| Formula | Symmetry | Theory | Bulk modulus B [GPa] |
|---|---|---|---|
| Cs2SiP2 | Ibam | r2SCAN | 20 |
| monoclinic MnPd4Cd3 | P21/m | r2SCAN | 131 |
| cation-ordered wurtzite Zn3WN4 | - | r2SCAN | 162 |
| tetragonal TaW7 | P4/mmm | r2SCAN | 305 |
| monoclinic RbCr3O5 | P21/m | r2SCAN | 121 |
| HfTi2TaNbC4N | Imm2 | r2SCAN | 285 |
| trigonal ScMg2Rh3 | P-3m1 | r2SCAN | 136 |
| Ba4IrO6 | R-3c | r2SCAN | 88 |
| cubic Zn3BeS4 | P-43m | r2SCAN+rVV10 | 85 |
| rhombohedral NaTi3W2N6 | R-3m | r2SCAN | 247 |
| sodalite-type tetracalcium trialuminate | - | PBEsol | 98 |
| BaNb2O6 | P-1 | r2SCAN | 85 |